Calculated properties

tetragonal BeZnGe2As4 [I-4] by r²SCAN -> magnetic moment 0.00 μB per atom
P21/m HfTe3(001) on P21/c HfO2(111) by r²SCAN+rVV10 with HSE06 band edges (remark: this method failed a lab check: a barrier's change between two metals on one substrate) -> Schottky barrier to the conduction band 3.29 eV, Schottky barrier to the valence band 2.38 eV
cubic Cs2PbCl6(110) on a cubic Cs2SnCl6(110) substrate, fit 2 by r²SCAN+rVV10 with HSE06 band edges -> valence band step from the substrate to the film -0.0726 eV, conduction band step from the substrate to the film -1.57 eV
α-Ta(110)/orthorhombic Co2Si(101) interface by r²SCAN+rVV10 -> work of separation per unit area 5.68 J m-2, minimum distance across the interface d_min 2.31 Å, contact potential difference -0.0570 eV
α-GaGeTe(0001)/trigonal Ge2As2Te5(0001) interface by r²SCAN+rVV10 -> work of separation per unit area 0.291 J m-2, minimum distance across the interface d_min 4.05 Å, interfacial dipole -0.0488 eV
orthorhombic SrPtIn2 [Cmcm] by r²SCAN -> modulus of rigidity (G) 30 GPa, E-modulus 77 GPa
Fm-3m Pb(111) on Pmc21 AlGaN2(010) [wurtzite (10-10)] by r²SCAN+rVV10 -> minimum distance across the interface d_min 2.46 Å, interfacial dipole -0.792 eV
cubic CaS(100)/tetragonal CdSiAs2(110) interface by r²SCAN+rVV10 -> work of separation per unit area 0.526 J m-2, minimum distance across the interface d_min 2.28 Å, interfacial dipole -1.60 eV
fcc Au(111)/antifluorite Na2Te(111) contact by r²SCAN+rVV10 with HSE06 band edges (remark: this method failed a lab check: a barrier's change between two metals on one substrate) -> Schottky barrier to the conduction band 1.37 eV, Schottky barrier to the valence band 1.35 eV
hexagonal Ti(0001)/β-BaCu4S3(021) interface by r²SCAN+rVV10 -> minimum distance across the interface d_min 2.38 Å, interfacial dipole 0.428 eV
amorphous Y0.7Al0.3O0.91N0.39 on 4H-SiC by r²SCAN (remark: a learned potential made the glass) -> mass density of the insulator 4.47 g/cm³, ε_inf (insulator) 4.16
cubic SrSe(100)/trigonal CaMg2As2(0001) interface by r²SCAN+rVV10 -> work of separation per unit area 0.570 J m-2, minimum distance across the interface d_min 2.74 Å, interfacial dipole -0.551 eV
tetragonal Zr3Re3OsBe2 [P4322] by r²SCAN -> crystal density 12.11 g/cm³, formation energy ΔEcp relative to the most competing phases 90 meV atom⁻¹, atomisation energy per atom 6.52 eV per atom, DOS at EF 0.64 per eV per atom
orthorhombic Co2Si(100)/tetragonal ZrO2(001) interface by r²SCAN+rVV10 (remark: this method failed a lab check: work of separation) -> work of separation per unit area 2.02 J m-2
DyAl3 [P63/mmc], partner: Mg(0001) by r²SCAN -> work of adhesion Wad on Mg(0001) (r2SCAN) 1.68 J m-2
Pnma YScO3(110) on P2/c YTaO4(001) by r²SCAN+rVV10 -> work of separation per unit area 2.17 J m-2, minimum distance across the interface d_min 2.12 Å, interfacial dipole -0.767 eV
β-Mo2N(001)/cubic SrS(100) interface, fit 2 by r²SCAN+rVV10 -> minimum distance across the interface d_min 2.64 Å, interfacial dipole 1.60 eV
cubic BaF2(110)/orthorhombic ScAlN2(110) [wurtzite (10-10)] interface by r²SCAN+rVV10 -> work of separation per unit area 1.15 J m-2, minimum distance across the interface d_min 1.80 Å, interfacial dipole -1.18 eV
cubic BaSnO3(110)/tetragonal AgGaS2(101) interface, fit 2 by r²SCAN+rVV10 -> work of separation per unit area 1.02 J m-2, minimum distance across the interface d_min 1.86 Å, interfacial dipole -0.748 eV
Fm-3m Ag(100) on Im-3m Fe(100) by r²SCAN+rVV10 -> work of separation per unit area 3.09 J m-2, minimum distance across the interface d_min 2.75 Å, contact potential difference 0.483 eV
rhombohedral TaW2B6 [R-3m] by r²SCAN -> modulus of rigidity (G) 220 GPa, E-modulus 540 GPa
tetragonal YPa2C3 [I4/mmm] by r²SCAN -> magnetic moment 0.00 μB per atom
Hf4Os3Zn [R-3m] by r²SCAN -> atomic volume 17.3 Å³ per atom
α-CdP2(100)/CdSb-type ZnAs(010) interface, fit 2 by r²SCAN+rVV10 -> work of separation per unit area 0.604 J m-2, minimum distance across the interface d_min 2.41 Å, interfacial dipole -0.503 eV
Al0.3125Ga0.6875As/ZnS0.3125Se0.5Te0.1875 interface grown on GaAs(110) by HSE06 + spin-orbit coupling (remark: this method failed a lab check: barrier for electrons) -> conduction band step from the first layer to the second layer -0.233 eV
hexagonal MoS2(0001)/SiO2(101) [P41212] interface by r²SCAN+rVV10 -> minimum distance across the interface d_min 1.61 Å, interfacial dipole -1.94 eV
monolayer HfS2 on Pb(111) by r²SCAN+rVV10 with HSE06 band edges (remark: this method failed a lab check: a barrier's change between two contacts, against spectra) -> Schottky barrier to the conduction band 0.250 eV, Schottky barrier to the valence band 1.80 eV
cubic Fe(100)/cubic CaS(100) contact by r²SCAN+rVV10 with HSE06 band edges (remark: this method failed a lab check: a barrier's change between two metals on one substrate) -> Schottky barrier to the conduction band 0.450 eV, Schottky barrier to the valence band 2.95 eV
β-In0.25Ga1.75O3/β-Al0.25In0.5Ga1.25O3 interface grown on β-Al0.25In0.5Ga1.25O3(−201) by a dielectric-dependent hybrid + spin-orbit coupling (remark: this method failed a lab check: barrier for holes) -> valence band step from the second layer to the first layer -0.188 eV
Fm-3m Ir(100) on Imma Zn2SnO4(001) [spinel (100)] by r²SCAN+rVV10 -> minimum distance across the interface d_min 2.14 Å
TiO2(101) [P42/mnm] on an orthorhombic BaSiO3(001) substrate by r²SCAN+rVV10 with HSE06 band edges -> valence band step from the substrate to the film 1.59 eV, conduction band step from the substrate to the film -1.49 eV
hexagonal Nb2AlC(0001)/cubic SrHg(111) interface by r²SCAN+rVV10 -> work of separation per unit area 2.35 J m-2, minimum distance across the interface d_min 2.79 Å, contact potential difference 1.78 eV